Calculated properties

Task: estimate the r2SCAN+rVV10 result for trirutile Ta2VO6.
Answer: shear modulus 93 GPa and Young's modulus 244 GPa

Q: What does HSE06+D3 give for Ti13P2S27 (P3) (no spin)?
A: The calculated band gap is 0.3 eV.

Task: estimate the r2SCAN+rVV10 result for W3Mo22S47 (No. 157).
Answer: density 5.38 g/cm³, energy above competing phases 65 meV/atom and cohesive energy 5.09 eV/atom

Task: estimate the r2SCAN+rVV10 result for K2VSbS5 (No. 62).
Answer: volume 27 Å³ per atom